Calculated properties

We ran r2SCAN+rVV10 on CsTl2NbBr8 (P2/m) and found that its E_above_hull is 73 meV atom⁻¹, its cohesive energy of the solid is 3.14 eV atom⁻¹, its ρ is 5.01 g/cm3 and its ΔH_f (incl. SOC) is -1.105 eV atom⁻¹.

When CuNi₂Se₂O₆Cl₂ (C2/m, monoclinic) is calculated with r2SCAN+U+rVV10, the E_above_hull is 28 meV atom⁻¹ and the ρ is 4.58 g/cm3.

When K2ScSi4O10F (I4/m) is calculated with r²SCAN, the E_above_hull is 0.0 meV atom⁻¹, the cohesive energy of the solid is 6.10 eV atom⁻¹ and the ρ is 2.68 g/cm3.

We ran r²SCAN on RuTl₂Br₂F₄ (P1̄, triclinic) and found that its E_above_hull is 0.0 meV atom⁻¹, its cohesive energy of the solid is 3.46 eV atom⁻¹, its ρ is 5.75 g/cm3 and its ΔH_f (incl. SOC) is -1.571 eV atom⁻¹.